DFT results

Compound & measured & Functional & Unit cell dimension a [Å] & Lattice parameter c [Å] & Density [g cm⁻³] & Average nearest-neighbor distance [Å] & Minimum distance from Ca to its nearest neighbors [Å] & Longest Ca bond length in the first coordination shell [Å] \\
\hline
K2NiF4-type Ca$_2$GeO$_4$ & a = 3.7, c = 11.88 Å (K2NiF4 type, 298 K, X-ray powder diffraction), density 4.42 g/cm³ (K2NiF4 type, 298 K, X-ray density, X-ray powder diffraction) & HSE & 3.734 & 11.72 & 4.406 & 1.987 & 2.267 & 2.646 \\